RhPtGe2 (Pmn21); GGA-PBEsol; formation energy from the elements -0.59 eV atom⁻¹
CaPdCuGa (R3m); GGA-PBEsol; calculated energy band gap 0.00 eV